Simulation summary

At the DD-PBE0 on r2SCAN geometries level, an extra Co atom in amorphous MgSiO3 (Fermi level at mid-gap) (remark: not checked against measurements; a learned potential made the glass) shows a most stable charge state of 2 e.
According to r2SCAN+rVV10 on r2SCAN geometries, a single interstitial Mn atom in a-Si3N4 (Fermi level at the middle of the band gap) (remark: not checked against measurements; a learned potential made the glass; no lower charge was tried; the guest binds to a flaw of the glass in some cells) has a most stable charge state of 0.00 e.
At the HSE06 on r2SCAN geometries level, Si on C's site at the Si core of the Frank partial of vacancy type in SiC [P63mc] (4H polytype, Burgers vector 1/4[0001], line along ⟨11-20⟩, fault plane (0001), lowest core structure found, one defect per 12.3 Å of line) (remark: not checked against measurements) shows a most stable charge state (at the core, Fermi level at mid-gap) of 0.00 e, a most stable charge state (in the bulk, Fermi level at mid-gap) of 0.00 e and a transition level above the bulk valence band (+1/0, in the bulk) of 0.28 eV.
According to r2SCAN+rVV10 on r2SCAN geometries, a single interstitial Fe atom in a-Al2O3 (Fermi level at the middle of the band gap) (remark: not checked against measurements; a learned potential made the glass) has a most stable charge state of 2 e.
According to PBEsol on r2SCAN geometries, an extra La atom in amorphous WO3 (Fermi level at mid-gap) (remark: not checked against measurements; a learned potential made the glass) has a most stable charge state of 3 e.
According to HSE06 on r2SCAN geometries, Cu replacing Zn at a full screw dislocation in ZnS (zinc sulfide) [F-43m] (Burgers vector 1/2⟨110⟩, line along ⟨110⟩, core structure: shuffle set, in the middle of a six-membered ring, one defect per 15.2 Å of line) (remark: not checked against measurements) has a most stable charge state (at the core, Fermi level at mid-gap) of -1 e, a most stable charge state (in the bulk, Fermi level at mid-gap) of -1 e, a transition level above the bulk valence band (0/-1, at the core) of 1.38 eV and a transition level above the bulk valence band (0/-1, in the bulk) of 1.05 eV.
According to DD-PBE0 on r2SCAN geometries, a single interstitial Ag atom in a-Zr2Al2O7 (Fermi level at the middle of the band gap) (remark: not checked against measurements; a learned potential made the glass) has a most stable charge state of 1 e.
At the HSE06 on r2SCAN geometries level, an added magnesium atom in amorphous SiOₓ at x = 1.75 (Fermi level at the middle of the band gap) (remark: not checked against measurements; the glass is a bond-switching model; no lower charge was tried) shows a most stable charge state of 0.00 e.
At the HSE06 on r2SCAN geometries level, Ti replacing Ga at a mixed edge–screw threading dislocation with an a+c Burgers vector in GaN (gallium nitride) [P63mc] (b = (1/3)⟨11-23⟩, u = [0001], gliding on (1-100), lowest-energy core of those found, linear defect density 1/(10.4 Å)) (remark: not checked against measurements) shows a most stable charge state (at the core, Fermi level at mid-gap) of 1 e, a most stable charge state (in the bulk, Fermi level at mid-gap) of 1 e, a transition level above the bulk valence band (+1/-1, at the core) of 2.40 eV and a transition level above the bulk valence band (+1/0, in the bulk) of 2.94 eV.
At the HSE06 on r2SCAN geometries level, interstitial Si at the perfect screw dislocation in Si (silicon) [Fd-3m] (Burgers vector 1/2⟨110⟩, line along ⟨110⟩, core structure: glide set, reconstructed with a double period, one defect per 15.4 Å of line) (remark: not checked against measurements) shows a most stable charge state (at the core, Fermi level at mid-gap) of 0.00 e, a most stable charge state (in the bulk, Fermi level at mid-gap) of 2 e, a transition level above the bulk valence band (0/-1, at the core) of 0.80 eV, a transition level above the bulk valence band (+2/+1, in the bulk) of 0.70 eV, a transition level above the bulk valence band (+1/0, in the bulk) of 0.76 eV and a transition level above the bulk valence band (0/-1, in the bulk) of 0.96 eV.
According to r2SCAN meta-GGA, an extra Zn atom in amorphous Zr2Al2O7 (Fermi level at mid-gap) (remark: not checked against measurements; a learned potential made the glass) has a most stable charge state of 2 e.
At the HSE06 on r2SCAN geometries level, As on Ge's site at the perfect screw dislocation in Ge [Fd-3m] (Burgers vector 1/2⟨110⟩, line along ⟨110⟩, core structure: glide set, reconstructed with a double period, one defect per 16.1 Å of line) (remark: not checked against measurements; an electronic state is unsure) shows a most stable charge state (at the core, Fermi level 48% of the way up the gap) of 0.00 e, a most stable charge state (in the bulk, Fermi level 48% of the way up the gap) of 1 e and a transition level above the bulk valence band (+1/0, at the core) of 0.33 eV.
At the HSE06 on r2SCAN geometries level, Ga_Al substitutional defect at a 30° Shockley partial with Al core in AlSb (aluminum antimonide) [F-43m] (Burgers vector 1/6⟨112⟩, line along ⟨110⟩, glide plane (111), core structure: glide set, with its core atoms paired along the line, one defect per 17.5 Å of line) (remark: not checked against measurements) shows a most stable charge state (at the core, Fermi level at mid-gap) of 0.00 e and a most stable charge state (in the bulk, Fermi level at mid-gap) of 0.00 e.
According to r2SCAN+rVV10 on r2SCAN geometries, a single interstitial Ga atom in a-WO3 (Fermi level at the middle of the band gap) (remark: not checked against measurements; a learned potential made the glass) has a most stable charge state of 3 e.
At the r2SCAN meta-GGA level, a single interstitial Ti atom in a-In2O3 (Fermi level at the middle of the band gap) (remark: not checked against measurements; a learned potential made the glass; the cell was lower at charge +3, which isn't counted) shows a most stable charge state of 4 e.
At the DD-PBE0 on r2SCAN geometries level, a single interstitial Ag atom in a-Zn2SiO4 (Fermi level at the middle of the band gap) (remark: not checked against measurements; a learned potential made the glass) shows a most stable charge state of 1 e.
At the r2SCAN meta-GGA level, an extra Rh atom in amorphous GeO2 (Fermi level at mid-gap) (remark: not checked against measurements; a learned potential made the glass) shows a most stable charge state of 1 e.
At the HSE06 on r2SCAN geometries level, Al on Cd's site at the Te core of the Frank partial of interstitial type in CdTe (cadmium telluride) [F-43m] (b = 1/3⟨111⟩, line direction ⟨110⟩, stacking fault on (111), lowest-energy core structure found, one defect per 18.5 Å of dislocation line) (remark: not checked against measurements) shows a most stable charge state (at the core, Fermi level at mid-gap) of 1 e and a most stable charge state (in the bulk, Fermi level at mid-gap) of 1 e.
At the HSE06 on r2SCAN geometries level, Na_Zn substitutional defect at a 30° Shockley partial with Zn core in ZnTe (zinc telluride) [F-43m] (Burgers vector 1/6⟨112⟩, line along ⟨110⟩, glide plane (111), core structure: glide set, unreconstructed, one defect per 17.3 Å of line) (remark: not checked against measurements) shows a most stable charge state (at the core, Fermi level at mid-gap) of -1 e and a most stable charge state (in the bulk, Fermi level at mid-gap) of -1 e.
At the PBEsol on r2SCAN geometries level, interstitial W in organosilicate glass (SiCOH) with a CH3/Si ratio of 2/3 (Fermi level at the middle of the band gap) (remark: not checked against measurements; the glass is a bond-switching model; a higher charge may be more stable; no lower charge was tried; this method may prefer other sites) shows a most stable charge state of 0.00 e.
According to HSE06 on r2SCAN geometries, a single interstitial Rh atom in a-Si4O5N2 (Fermi level at the middle of the band gap) (remark: not checked against measurements; a learned potential made the glass; no lower charge was tried) has a most stable charge state of 0.00 e.
At the DD-PBE0 on r2SCAN geometries level, Ag interstitial in hydrogenated amorphous silicon carbonitride (a-SiCN:H, 21 at.% H) (Fermi level at the middle of the band gap) (remark: not checked against measurements; the glass is a bond-switching model; no lower charge was tried; the guest binds to a flaw of the glass in some cells) shows a most stable charge state of 1 e.
According to PBEsol on r2SCAN geometries, an extra Rh atom in amorphous TiSi2O6 (Fermi level at mid-gap) (remark: not checked against measurements; a learned potential made the glass; this method may prefer other sites) has a most stable charge state of 1 e.
According to HSE06 on r2SCAN geometries, a single interstitial Co atom in a-Ta3N5 (Fermi level at the middle of the band gap) (remark: not checked against measurements; a learned potential made the glass) has a most stable charge state of 2 e.
At the HSE06 on r2SCAN geometries level, Na replacing Al at a mixed edge–screw threading dislocation with an a+c Burgers vector in AlN (aluminum nitride) [P63mc] (b = (1/3)⟨11-23⟩, u = [0001], gliding on (1-100), lowest-energy core of those found, linear defect density 1/(10.0 Å)) (remark: not checked against measurements) shows a most stable charge state (at the core, Fermi level at mid-gap) of -2 e, a most stable charge state (in the bulk, Fermi level at mid-gap) of -2 e, a transition level above the bulk valence band (0/-2, at the core) of 2.55 eV, a transition level above the bulk valence band (+1/-1, in the bulk) of 1.16 eV and a transition level above the bulk valence band (-1/-2, in the bulk) of 1.83 eV.
According to HSE06 on r2SCAN geometries, interstitial H at the perfect screw dislocation in BN [F-43m] (Burgers vector 1/2⟨110⟩, line along ⟨110⟩, lowest core structure found, one defect per 10.2 Å of line) (remark: not checked against measurements) has a most stable charge state (at the core, Fermi level at mid-gap) of 1 e, a most stable charge state (in the bulk, Fermi level at mid-gap) of 1 e, a transition level above the bulk valence band (+1/0, at the core) of 2.96 eV, a transition level above the bulk valence band (0/-1, at the core) of 3.37 eV, a transition level above the bulk valence band (+1/0, in the bulk) of 3.92 eV and a transition level above the bulk valence band (0/-1, in the bulk) of 3.99 eV.
According to r2SCAN meta-GGA, a single interstitial Ag atom in a-TiO2 (Fermi level at the middle of the band gap) (remark: not checked against measurements; a learned potential made the glass) has a most stable charge state of 1 e.
At the HSE06 on r2SCAN geometries level, interstitial nitrogen atom at a 90° Shockley partial dislocation in C (carbon) [Fd-3m] (Burgers vector 1/6⟨112⟩, line along ⟨110⟩, glide plane (111), core structure: glide set, with the double-period reconstruction, one defect per 10.1 Å of line) (remark: not checked against measurements) shows a most stable charge state (at the core, Fermi level at mid-gap) of 1 e, a most stable charge state (in the bulk, Fermi level at mid-gap) of 0.00 e, a transition level above the bulk valence band (+1/0, at the core) of 2.82 eV, a transition level above the bulk valence band (0/-1, at the core) of 3.17 eV, a transition level above the bulk valence band (+1/0, in the bulk) of 0.69 eV and a transition level above the bulk valence band (0/-1, in the bulk) of 4.01 eV.
At the r2SCAN+rVV10 on r2SCAN geometries level, an extra Be atom in organosilicate glass (SiCOH) with CH2 as a quarter of its bridges (Fermi level at mid-gap) (remark: not checked against measurements; the glass is a bond-switching model; no lower charge was tried) shows a most stable charge state of 0.00 e.
At the HSE06 on r2SCAN geometries level, a single interstitial Au atom in a-La2O3 (Fermi level at the middle of the band gap) (remark: not checked against measurements; a learned potential made the glass) shows a most stable charge state of 1 e.
According to DD-PBE0 on r2SCAN geometries, a single interstitial Ag atom in a-GeSe (Fermi level at the middle of the band gap) (remark: not checked against measurements; a learned potential made the glass; no lower charge was tried) has a most stable charge state of -1 e.
At the r2SCAN meta-GGA level, a single interstitial Ni atom in a-Y2Si2O7 (Fermi level at the middle of the band gap) (remark: not checked against measurements; a learned potential made the glass) shows a most stable charge state of 1 e.